DFT results

DFT (r2SCAN) gives the point defect H_i⁰ in Hf3GeO8 [P2/m, No. 10] (24 atoms/cell) a largest shift of a host atom of 0.191 Å. DFT (r2SCAN) predicts that the point defect C_i⁰ in Ta3Ti3C4Si2 [P-3m1, No. 164] (48 atoms/cell) has a largest shift of a host atom of 0.085 Å. DFT (r2SCAN) gives a neutral C interstitial in TaNbW6 [Cmmm] (32-atom cell) a largest shift of a host atom of 0.326 Å. DFT (r2SCAN) gives a neutral Ca interstitial in Ca2Zn7Al [P-4m2] (30-atom cell) a largest shift of a host atom of 1.821 Å. DFT (r2SCAN) gives the point defect H_i⁰ in AcLi2NaP2 [P-3m1, No. 164] (54 atoms/cell) a largest shift of a host atom of 0.193 Å. r2SCAN+rVV10 predicts that a neutral Li interstitial in MoReS3Te [Pm] (24-atom cell) has a largest shift of a host atom of 0.128 Å. DFT-PBEsol predicts that a neutral Zn interstitial in ceria (CeO2) [Fm-3m] (24-atom cell) has a largest shift of a host atom of 0.091 Å. hybrid DFT (HSE06) predicts that the point defect O_i⁰ in SrHOI [P6_3mc, No. 186] (32 atoms/cell) has a largest shift of a host atom of 0.684 Å. DFT (r2SCAN) gives the point defect O_i⁰ in Zn2Au2MgBa [C2/m, No. 12] (24 atoms/cell) a largest shift of a host atom of 0.182 Å. DFT (r2SCAN) predicts that the point defect Pd_i⁰ in PdSbF6 [Fm-3m, No. 225] (32 atoms/cell) has a largest shift of a host atom of 0.023 Å. hybrid DFT (HSE06) predicts that the point defect Se_i⁰ in In3ZnAsSe4 [P1, No. 1] (36 atoms/cell) has a largest shift of a host atom of 1.586 Å. DFT (r2SCAN) predicts that the point defect Te_i⁰ in Bi2La3Te [P-3m1, No. 164] (24 atoms/cell) has a largest shift of a host atom of 0.362 Å. DFT (r2SCAN) gives the point defect H_i⁰ in CoRu3Sc4 [I4/mmm, No. 139] (32 atoms/cell) a largest shift of a host atom of 0.115 Å. DFT (r2SCAN) gives the point defect Ta_i⁰ in VTa2TiC3 [R3m, No. 160] (28 atoms/cell) a largest shift of a host atom of 0.347 Å. r2SCAN+D3(BJ) gives the point defect F_i⁰ in ReW2NbSe8 [Imm2, No. 44] (24 atoms/cell) a largest shift of a host atom of 0.173 Å. DFT (r2SCAN) predicts that the point defect C_i⁰ in GaIn8Ca2 [P4/mmm, No. 123] (33 atoms/cell) has a largest shift of a host atom of 0.527 Å.